HfWN₂ (space group P-6m2), external pressure of 8 GPa; SCAN; computed electronic band gap: 0.00 eV
ordered Ge₀.₇₅Si₀.₂₅ (space group P-4m2); HSE06@PBE; computed electronic band gap: 0.72 eV
RbAgF₃ (space group Pm-3m), ε_[111] = +1%, uniaxial; PBEsol; computed electronic band gap: 0.00 eV
CuZn3O4 (space group P3m1), on the lattice of CdZn3O4; PBE; computed electronic band gap: 0.00 eV
InAlS₃ (space group R3c), +1% isotropic strain within the (0001) plane; PBE0@PBE; computed electronic band gap: 3.20 eV
Cs₃GaO₃ (space group C2/m); PBE; computed electronic band gap: 3.02 eV
Lu2Ge2O5 (space group P-3m1); PBEsol; computed electronic band gap: 0.53 eV
InGa4AlN6 (space group P3m1); GW (G0W0 from PBE); computed electronic band gap: 2.02 eV